Computed values

atomic H adsorbed on Si-terminated IrSi(011) (axes b < a < c) precovered with 8.9 I per nm², 1.57 nm² cell by rev-vdW-DF2 => net Bader charge on the adsorbate -0.05 e, work function change on adsorption -0.02 eV, highest harmonic wavenumber of the adsorbate 2141 cm-1
gas-phase dissociation ZrH(iPr)3⁺ (rearranged) → ZrH(iPr)2 + iPr⁺ by ωB97M-V//ωB97X-D3(BJ) (remark: not checked against measurements) => dissociation energy at 0 K 3.08 eV
(Al, Nb):HfO₂, antipolar orthorhombic Pbca, Al/(all cations) = 6.25%, Nb/(all cations) = 6.25%, clamped to the polar phase's (001) plane at -2% biaxial strain, in its own lowest orientation, one quasi-random Hf28Al2Nb2O64 cell by DFT-PBEsol (remark: not checked against measurements) => shortest edge of the pseudocubic cell 4.881 Å, middle edge of the pseudocubic cell 5.126 Å, longest edge of the pseudocubic cell 5.189 Å
(Zn + Sb)-doped rutile TiO₂ (12-f.u. cell, Ti sites substituted with 4 Zn and 8 Sb), lowest arrangement found, stress-free, space group P42/mnm, the ideal rutile cell's axes a ≤ b by DFT (LDA) (remark: not checked against measurements) => lattice constant a 4.646 Å, lattice constant b 4.646 Å, lattice constant c 3.091 Å, volume per formula unit 33.36 Å³